Simulation summary

YInF4 (C2/c)
functional: DFT (r2SCAN)
mean separation ⟨d⟩ between yttrium and its 6 closest neighbors: 2.182 Å

La$_3$YLu$_2$Sb$_3$Bi$_3$ (Cm)
functional: DFT (r2SCAN)
mean separation ⟨d⟩ between yttrium and its 6 closest neighbors: 3.150 Å
mean separation ⟨d⟩ between lutetium and its 6 closest neighbors: 3.117 Å

La2YTl3S3TeSe2 (P1)
functional: DFT (r2SCAN)
mean separation ⟨d⟩ between yttrium and its 6 closest neighbors: 2.875 Å